At the HSE06@PBE level, monoclinic In2Mg3GeO8 in Cm, monoclinic shows a calculated bandgap energy of 3.46 eV.